DFT results

- Ca2MgZnGa4Al2 (C222): DFT-LDA V/N 19 Å3/atom
- IrAg$_{2}$Cu$_{3}$ (P2/m): SevenNet-l3i5 (machine-learned potential) G$_{VRH}$ 39.05 GPa, Young's modulus (Voigt–Reuss–Hill average) 107.2 GPa, VRH Poisson's ratio 0.373, polycrystalline P-wave velocity 4.101 km/s, transverse sound velocity v$_{t}$ of the polycrystalline aggregate 1.843 km/s, Debye temperature from elastic constants 254.3 K